GGA-PBEsol gives rutile TiO2 with 1 Hf for Ti in 8 formula units ((001) film at 0% biaxial strain, space group C2/m, the ideal rutile cell's axes a ≤ b, single domain at 0 K and fixed strain) (remark: the same calculation in r2SCAN+rVV10 missed its lab check; undoped rutile TiO2 comes out much too soft) a Tr(ε_static)/3 of 244, a static dielectric constant perpendicular to the film of 320, a static dielectric constant ε0 in the a direction of 206, a total (electronic + ionic) dielectric constant along b of 206 and a total (ionic + electronic) dielectric constant in the c direction of 320.
LDA predicts that polar Pca2₁ HfO2 containing Mg on 3.12% of cation sites together with compensating O-site vacancies on 1.56% of O sites ((001) growth plane, +3% biaxial strain, disorder represented by a single quasi-random Hf31MgO63 supercell) (remark: not checked against measurements) has a mean static dielectric constant at fixed strain of 24.3, a static dielectric constant normal to the film at fixed strain of 24.1, a direction-averaged optical permittivity of 5.06, a static dielectric tensor component ε11 at fixed strain, with 1 along the long axis a of 20.7, a static dielectric constant along b at fixed strain of 28.1 and a static dielectric constant along the polar c axis at fixed strain of 24.1.